| Formula | Symmetry | Case | Theory | Remark | ω_max(Γ) [cm-1] |
|---|---|---|---|---|---|
| Hf4Mo | C2/m | - | PET-OMAD-S (machine-learned potential) | without LO-TO splitting | 188 |
| Hf2TaW6 | C2/m | - | PET-OMat-S (machine-learned potential) | without LO-TO splitting | 183 |
| Ti2FeCo9 | P4/mmm | - | PBEsol | without LO-TO splitting | 301 |
| C14H9I | Pnma | 1.5 GPa | rVV10 | without LO-TO splitting | 3134 |
| Sr2CdZnO2S2 | P3m1 | - | rVV10 | without LO-TO splitting | 564 |
| Ti5Ta4Pt | P4/mmm | - | EAM (force field) | without LO-TO splitting | 233 |
| Ni4Au2Ag3 | C2/m | - | EAM (force field) | without LO-TO splitting | 209 |
| CaAuLi3 | I4mm | - | PBEsol | without LO-TO splitting | 357 |
| KNaAl2Ge2 | P4mm | 6 GPa | r2SCAN | without LO-TO splitting | 368 |
| C5H5BrNO4Re | P-1 | 2 GPa | HSE06+D3(BJ) | without LO-TO splitting | 3416 |
| AgTl5 | I4/mcm | - | HSE06 | without LO-TO splitting | 93 |
| Ti2Ir | I4/mcm | - | PET-OMAD-S (machine-learned potential) | without LO-TO splitting | 254 |